{"formula": "GeSiO4", "sg": "Cmmm", "case": "at 6 GPa", "xc": "PBE0@PBE", "computed minimum direct band gap [eV]": 6.129}